Calculated properties

Q: What does PBE0-D3(BJ)//ωB97X-D3(BJ) give for gaseous TaCl5(NCMe) (name: (acetonitrile)pentachlorotantalum) (remark: not checked against measurements; the ion may have a lower form)?
A: The adiabatic electron affinity is 2.07 eV.

Task: estimate the r2SCAN-D4//ωB97X-D3(BJ) result for gaseous CuO (name: copper monoxide).
Answer: adiabatic electron affinity 1.75 eV

Task: estimate the PBE0-D3(BJ)//ωB97X-D3(BJ) result for gaseous V(NtBu)I3 (name: (tert-butylimido)triiodovanadium) (remark: not checked against measurements; the double hybrid and the other functionals disagree).
Answer: adiabatic electron affinity 3.13 eV

Q: What does B2GP-PLYP-D3(BJ)//ωB97X-D3(BJ) give for gaseous BMe2(AsH3) (name: (arsine)dimethylboron) (remark: not checked against measurements; the neutral has a lower form; this method's vertical and adiabatic electronic energies are in an impossible order, so at least one is poor)?
A: The adiabatic electron affinity (the anion is rearranged) is 3.40 eV.

Q: What does ωB97M-V//ωB97X-D3(BJ) give for gaseous MgH(NEt2) (name: (diethylamido)hydridomagnesium) (remark: not checked against measurements; the ion is at best metastable)?
A: The adiabatic electron affinity is -0.03 eV and the anion vertical detachment energy is 0.73 eV.

Task: estimate the ωB97M-V//ωB97X-D3(BJ) result for gaseous MoCl4Br (name: bromotetrachloromolybdenum) (remark: not checked against measurements).
Answer: adiabatic electron affinity 4.42 eV and anion vertical detachment energy 4.56 eV

Task: estimate the B2GP-PLYP-D3(BJ)//ωB97X-D3(BJ) result for gaseous Mo(NCMe)2 (name: bis(acetonitrile)molybdenum) (remark: not checked against measurements; the ion may have a lower form).
Answer: adiabatic electron affinity 1.09 eV

Q: What does ωB97M-V//ωB97X-D3(BJ) give for gaseous Sc(NHMe)3 (name: tris(methylamido)scandium) (remark: not checked against measurements; the ion is at best metastable)?
A: The adiabatic electron affinity is -0.01 eV and the anion vertical detachment energy is 0.33 eV.

Task: estimate the CCSD(T)//ωB97X-D3(BJ) result for gaseous Fe(CO)3(OH2) (name: aquatricarbonyliron) (remark: not checked against measurements; spin-contaminated; a ground state's spin is unsure).
Answer: adiabatic electron affinity (the anion is in loosely held pieces) 1.19 eV

Q: What does r2SCAN-D4//ωB97X-D3(BJ) give for gaseous Fe(acac)3 (name: tris(acetylacetonato)iron)?
A: The adiabatic electron affinity is 1.48 eV.

Task: estimate the ωB97M-V//ωB97X-D3(BJ) result for gaseous Fe(C6H6)(C4H6) (name: (benzene)(butadiene)iron) (remark: not checked against measurements; the double hybrid and the other functionals disagree; the ion is at best metastable).
Answer: adiabatic electron affinity 0.00 eV

Task: estimate the ωB97M-V//ωB97X-D3(BJ) result for gaseous GaCl(NiPr2) (name: chloro(diisopropylamido)gallium) (remark: not checked against measurements).
Answer: adiabatic electron affinity 2.32 eV

Task: estimate the r2SCAN-D4//ωB97X-D3(BJ) result for gaseous Ni(CO)3 (name: tricarbonylnickel).
Answer: adiabatic electron affinity 1.48 eV

Q: What does r2SCAN-D4//ωB97X-D3(BJ) give for gaseous Zr(SH) (name: (sulfanyl)zirconium) (remark: not checked against measurements; a ground state's spin is unsure; the neutral has a lower form; this method's vertical and adiabatic electronic energies are in an impossible order, so at least one is poor)?
A: The adiabatic electron affinity (the anion is rearranged) is 2.55 eV.

Task: estimate the ωB97M-V//ωB97X-D3(BJ) result for gaseous NbCl4(thf) (name: tetrachloro(tetrahydrofuran)niobium) (remark: not checked against measurements).
Answer: adiabatic electron affinity 2.24 eV

Task: estimate the CCSD(T)//ωB97X-D3(BJ) result for gaseous SeCl(NiPr2) (name: chloro(diisopropylamido)selenium) (remark: not checked against measurements).
Answer: adiabatic electron affinity (the anion is in loosely held pieces) 1.81 eV and anion vertical detachment energy (the anion is in loosely held pieces) 4.26 eV